First-principles data

Compound	Symmetry	Method	Result
PrBS3	Pna21	r2SCAN meta-GGA	mean Bader basin volume (Pr) 19.3 Å³; mean Bader basin volume (B) 4.1 Å³; mean Bader basin volume (S) 26.9 Å³
K2LaCl5	Pnma	r2SCAN+rVV10	quadrupole coupling size (La) 32.2 MHz; highest NQR line (La) 6.44 MHz
RbK2LiH4	Cmcm	r2SCAN meta-GGA	hole mass (along a) 3.4 m_e; hole mass (along c) 7.5 m_e; hole mass (along b) 9.4 m_e
ScCrAl5	P4/mmm	r2SCAN meta-GGA	quadrupole coupling size (Cr) 0.161 MHz; highest NQR line (Cr) 0.080 MHz
Bi2MgMnS4Cl2	C2/m	r2SCAN meta-GGA	band centre from the valence band top (filled shells, S 3p) -3.03 eV; electrons per atom (filled shells, Cl 3p) 5.7; band centre from the valence band top (filled shells, Cl 3p) -3.35 eV
Ba2YHfO6	Fm-3m	r2SCAN meta-GGA	states at Fermi level with spin-orbit coupling 0.54 per eV per atom
Y2CoNi	P21/m	r2SCAN meta-GGA	states at the Fermi level per eV per atom of its element (Y 4d) 0.46; states at the Fermi level per eV per atom of its element (Co 3d) 0.42; states at the Fermi level per eV per atom of its element (Ni 3d) 0.30
CsBaNp2O7	P4/mmm	r2SCAN meta-GGA	electron mass (in the ab plane) 2.0 m_e
NaGdRhH6	F-43m	r2SCAN meta-GGA	volume 9.8 Å³/atom
Rb2ReBr5F	I4mm	r2SCAN+rVV10	electrons per atom (filled shells, F 2p) 5.6; band centre from the valence band top (filled shells, F 2p) -4.49 eV
CaY4Pt5	P4/mmm	r2SCAN meta-GGA	elastic constant (C11) 160 GPa; elastic constant (C12) 79.2 GPa; elastic constant (C13) 75.2 GPa; elastic constant (C33) 158 GPa; elastic constant (C44) 37.2 GPa; elastic constant (C66) 40.8 GPa
NaCeSn	P63/mmc	r2SCAN meta-GGA	mean Bader charge (Na) 0.75 e; mean Bader charge (Ce) 1.27 e; mean Bader charge (Sn) -2.02 e
NdFe4Al8	I4/mmm	r2SCAN meta-GGA	volume 14.9 Å³/atom
Ca5Cu2Ir2O12	P1	r2SCAN+U	theoretical band gap 0.42 eV
Ba4Al3Si	Pmm2	r2SCAN meta-GGA	elastic constant (C11) 60.9 GPa; elastic constant (C12) 15.1 GPa; elastic constant (C13) 11.3 GPa; elastic constant (C22) 46.2 GPa; elastic constant (C23) 19.4 GPa; elastic constant (C33) 32.5 GPa
CuZrF6	I4/mmm	HSE06 hybrid DFT	sizes of the largest moments within atomic spheres (Cu) 0.86 μB